## Nb₆CN₂ (P312)
HSE12 results
V/N: 13 A^3/atom

## NaRhF₆ (R3̄)
LDA+U results
total magnetic moment per atom: 0.2 Bohr magnetons per atom